{"compound": "alpha-cristobalite SiO2 (101) surface carrying 4.9 × 10¹⁴ single silanols/cm²", "system": "band of the bend of CH bonded to two C (the 6th highest in wavenumber of 8 such; one mode per cell) at the reacting site after the step O-H* + SiPh(OMe)3 → O-SiPh(OMe)2* + MeOH, 1.6 nm² cell", "method": "r²SCAN+rVV10", "remark": "such values missed their lab check in r2SCAN+rVV10; the product may have lower forms", "harmonic wavenumber [cm-1]": 873, "harmonic wavenumber with D in place of H [cm-1]": 679}
{"compound": "o-hafnium(IV) oxide", "space_group": "Pca21", "system": "(Sc_Hf + N_O) complex, charge +3, at a 3-fold site of O, C1 symmetry", "method": "PBEsol at r²SCAN's lattice", "mean distance from N to 2 O neighbours (for the defect's N) [Å]": 1.360}